First-principles data

Co_Mo at the coincidence interface of tetragonal MoSi<sub>2</sub>(110) with 3C-SiC(111) terminated by Si, 1 solute per 0.71 nm², 4:9 surface unit cell match, twist angle 0.1°, SiC strain -2% and -2.3%; DFT-PBEsol (remark: the same calculation in r2SCAN missed its lab check; an idealized interface, with no sites tried inside the SiC); Rice-Wang change in the work of separation per solute atom (negative if embrittling) (solute on the MoSi2 fracture surface) -0.41 eV
N<sub>2</sub>O adsorbed on the (111) face of rhodium after preadsorption of 1.9 C5H4CH3 groups per nm², periodic surface cell of 1.57 square nanometres; rev-vdW-DF2; net Bader charge on the adsorbate -0.78 e; work function change on adsorption 0.30 eV; highest harmonic wavenumber of the adsorbate 1502 cm-1
bare Si(100) p(2×2) surface with tilted dimers, surface Si atom (bonded to 3 Si, and to Mo of the adsorbate; 0.4 Å below the adsorbate-free surface's top heavy atom) beside reacted MoO2Cl2 (split into ClMoO2 (on Si) and Cl (on Si)), adsorbed at a surface density of 0.85 × 10¹⁴ per cm²; r²SCAN ΔSCF on r²SCAN+rVV10 geometries (remark: its lab check passed, but had no case like this; other products may be lower); core-level Si 2p3/2 binding energy (from the vacuum level of the adsorbate-free surface, calibrated to one measured line) 103.97 eV; core-level Si 2p3/2 binding-energy shift (relative to the substrate's own line) -0.28 eV; initial-state part of the Si 2p3/2 shift (relative to the substrate's own line) -0.30 eV; final-state (screening) part of the Si 2p3/2 shift (relative to the substrate's own line) 0.02 eV
gaseous HBr, name: hydrogen bromide; binary-encounter-Bethe (BEB) theory on G0W0 levels//ωB97X-D3(BJ) (remark: not checked against measurements); total electron-impact ionization cross section at 100 eV 4.34 Å²; total electron-impact ionization cross section at 200 eV 3.23 Å²; total electron-impact ionization cross section at 500 eV 1.80 Å²; total electron-impact ionization cross section at 1000 eV 1.07 Å²
amorphous Ga-Zn-O with Ga:Zn = 1:5, O atom (bonded to 4 Zn; 3.49 Å from the defect) at an O vacancy (charge +2; the missing O was bonded to 4 Zn; nearest metals Zn at 2.1 Å, Zn at 2.4 Å, Zn at 2.6 Å, Zn at 3.0 Å and Ga at 3.2 Å); LAK on r²SCAN geometries (remark: such values missed their lab check; a learned potential made the glass; includes a lasting rearrangement of the glass); quadrupole coupling C_Q of ¹⁷O 2.99 MHz
zinc-blende ZnS (No. 216), S-on-Zn antisite defect, M<sub>tot</sub> = 1 μ_B at q = +1, M<sub>tot</sub> = 0 μ_B at q = 0; hybrid DFT (HSE06); mass-weighted displacement ΔQ between the charge states (+1/0) 4.22 amu^½ Å; largest displacement of an atom between the charge states (+1/0) 0.59 Å
β-Si3N4(0001) with 6.0 NH2 and 6.0 NH per nm², band of the symmetric N-H stretch of hydrogen-bonded NH2 bonded to Hf and Si (one mode per cell) at the reacting site after the step N-H* + HfCl4 → N-HfCl3* + HCl, 1.5 nm² cell; r²SCAN+rVV10 (remark: such values missed their lab check in r2SCAN+rVV10; the product may have lower forms); harmonic wavenumber 3378 cm-1; harmonic wavenumber with D in place of H 2446 cm-1
the reaction Al(CH3CH(CH2)CH3)3* + CuI* → Al(CH3CH(CH2)CH3)3I* + Cu* on Al/Cu-terminated η2-CuAl(001) (axes b < c < a); RPBE//rev-vdW-DF2 (remark: this method puts whole depositions too far uphill; a pose with a barely broken bond is lower); reaction energy (each species adsorbed separately) 0.47 eV